{"formula": "baddeleyite-type hafnium dioxide", "case": "vacancy-strontium pair (v_O–Sr_Hf), on the O site with 3 Hf neighbours at a mean 2.08 Å, net spin 0 μB at charge +2 and 1 μB at charge +1, in a metastable form at charge +1", "xc": "hybrid DFT (HSE06)", "remark": "one charge is never the lowest (negative U)", "configuration-coordinate difference ΔQ between the q = +2 and q = +1 equilibrium geometries [amu^½ Å]": 3.54, "largest shift in atomic position between the relaxed +2 and +1 charge states [Å]": 0.30}
{"formula": "bare θ-TaN(0001), ending in Ta", "case": "surface Ta atom (bonded to 3 N, and to O of the adsorbate; level with the adsorbate-free surface's top heavy atom; one of 3 alike) beside reacted iPrOH (split into C3H7O (on Ta) and H (on Ta)), coverage 1.12 per nm²", "xc": "r2SCAN on r2SCAN+rVV10 geometries", "remark": "the surface is metastable, as it has a lower form; other products may be lower", "Bader effective charge of tantalum in the ground state [e]": 1.02, "final-state Bader charge of Ta, including the core-hole charge [e]": 0.40}